## SrHOBr (space group P63mc, No. 186)
WC results
B_0: 37 GPa

## Ge11Si (space group C2, No. 5), Sn replacing Si, substitution level 1/4
BEEF-vdW results
remark: doubtful: it includes the strain energy of another functional's geometry
substitutional energy: 0.2 eV

## La3PdPtGe2 (space group C2/c)
DFT-HSE06 results
density of states within about 0.4 eV of the Fermi energy: 0.584 states/eV per atom
alloy formation enthalpy from the Immm parent compounds La3Pd2Ge2 and La3Pt2Ge2: 3.512 meV atom⁻¹

## ZnInBr3 (space group P1, No. 1), neutral antisite Zn on the In sublattice (site 2 of 2), 30 atoms per supercell, pure elements as reference
MS-B86bl results
remark: doubtful: it includes the strain energy of another functional's geometry
formation energy: 1.4 eV